Simulation summary

According to CHGNet 0.3.0 (machine-learned potential), V₂ZnAl(110) (P4/mmm, tetragonal) (7.3 Å film) has a surface energy of 1.19 J/m2.
According to DFT-PBEsol, CdMgSTe(112̄0) (P3m1, trigonal) (6.5 Å film) has a surface energy of 0.32 J/m2.
At the DFT-PBEsol level, Ag₂Se(100) (P2₁2₁2₁, orthorhombic) (9.0 Å film) shows a surface energy of 0.32 J/m2.
According to DFT-PBE, the (010) surface of La2NiSnO6 (P21/c) (8.7 Å film) has a surface energy of 0.98 J/m2.
At the SevenNet-l3i5 (machine-learned potential) level, CdZnO₂(100) (Pmn2₁, orthorhombic) (8.5 Å film) shows a surface energy of 0.68 J/m2.
According to vdW-DF-cx, AgCuAl₂O₄(112̄0) (P6̄m2, hexagonal) (5.8 Å film) has a surface energy of 1.70 J/m2.
At the DFT-PBEsol level, the (110) surface of Ru2FeSn (Fm-3m) (4.3 Å film) shows a surface energy of 1.93 J/m2.
According to EAM (force field), the (110) surface of bcc Fe (Im-3m) (4.0 Å film) has a surface energy of 1.43 J/m2. In experiments on Fe (Im-3m), the mean surface energy is 1.95 J/m².